{"formula": "MnB2", "sg": "P6/mmm", "case": "+1.2% uniaxial strain along [0001]", "xc": "DFT-PBEsol", "net magnetic moment [μB per atom]": 0.00, "measured": "unstrained MnB2 (AlB2 type, P6/mmm): saturation moment per atom = 0.0833 μB (bulk magnetic measurements)"}